DFT results

Within DFT (LDA), trigonal boron monoselenide (BSe) [P-3m1] is found to have a calculated smallest valence-to-conduction band gap at the same k-point of 2.845 eV. Within r²SCAN+rVV10, tetragonal Mg3GeTe4 [I-42m] is found to have a volume per atom of 34 Å^3/atom.